BaSrMgZnSi2 (space group Pm), 2 + 2 superlattice by r2SCAN meta-GGA -> reflectivity at 589 nm 50.31 %, 589 nm refractive index 4.716, k at 589 nm 2.301, 193 nm refractive index 0.743, k at 193 nm 1.791
AgAlBrGaS3 (space group Cm), SL with (m, n) = (1, 1) by PET-OMAD-S (machine-learned potential) -> formation energy per atom -0.8 eV per atom
GeMg2SiY (space group Cmme), SL with (m, n) = (2, 2) by r2SCAN meta-GGA -> near-Fermi-level density of states (DOS, window half-width ≈ 0.4 eV) 0.406 states/eV per atom
Br6CdCs2Mn (space group P-6m2), SL with (m, n) = (2, 2) by r2SCAN+rVV10 (remark: not the ground state) -> average electron effective mass 1.74 m_e
Sr3Ca3Sn2O (space group P-3m1), 2 + 2 superlattice by SOGGA -> volume per atom 28 Å³ per atom
InPtTi (space group P6_3/mmc) by DFT-LDA -> near-Fermi-level density of states (DOS, window half-width ≈ 0.4 eV) 0.766 states/eV per atom
FeNi4Pd (space group P-3m1), SL with (m, n) = (1, 1) by AM05 -> net magnetization 0.9 μB per atom
Au2BiIn (space group Amm2) by BEEF-vdW -> volume per atom 25 Å³ per atom
PbSe2Zn, 2D sheet, 2L, θ = 180°, Se atop Se by DFT-LDA -> near-Fermi-level density of states (DOS, window half-width ≈ 0.2 eV) 0.371 states/eV per atom
ZrTiSi2 (space group Pmmm) by WC -> volume per atom 16 Å³ per atom
HfZrO4 (space group Pm), 3 + 3 superlattice by HSE06+BSE -> lowest direct exciton binding energy 0.564 eV, 589 nm refractive index with excitonic contributions included 2.281
zinc-blende CGe by DD-RSH-CAM -> theoretical band gap 2.5 eV
AgBi2HgSr2 (space group P3m1), SL with (m, n) = (2, 2) by sX-LDA -> theoretical band gap 0.0 eV
Fe3Pt3Ti2 (space group Pmmm) by MACE-MPA-0 (machine-learned potential) -> volume per atom 14 Å³ per atom
O2PbSn (space group Pma2), SL with (m, n) = (1, 1) by r2SCAN+rVV10 -> average bond length from Sn to its 4 closest atoms 2.242 Å
CNZr2 (space group P4/mmm), SL with (m, n) = (1, 1) by HSE03 -> near-Fermi-level density of states (DOS, window half-width ≈ 0.4 eV) 0.211 states/eV per atom
Ta3Ni2 (space group I4/mmm) by EAM (force field) -> elastic stiffness constant C44 58.84 GPa, ν_H 0.392
OSr2Te (space group P4/nmm) by GAM -> average electron effective mass 0.38 m_e
GeTi3 (space group Pm-3n) by PBEsol+DMFT -> largest local d moment surviving at long times in the paramagnet 0.275 μ_B, largest instantaneous d-shell magnetic moment 1.671 μ_B, mass enhancement m*/m 1.288
CuP2U (space group P4/nmm) by GGA-PBEsol -> volume per atom 16 Å³ per atom
GaGeNi4Sr2 (space group Pmm2), SL with (m, n) = (1, 1) by GGA-PBEsol (remark: doubtful: the average over energy may be far from the value at the Fermi level itself, and can even change the other way) -> near-Fermi-level density of states (DOS, window half-width ≈ 0.4 eV) 0.492 states/eV per atom
CaPbCu4O6 (space group Pmm2), 1 + 1 superlattice by TM -> theoretical band gap 0.0 eV
Al3CoNi2PtRu (space group R3m), SL with (m, n) = (1, 1) by r2SCAN meta-GGA -> net magnetization 0.3 μB per atom
TiPtNiCd (space group I-4m2) by GGA-PBEsol -> formation energy per atom -0.4 eV per atom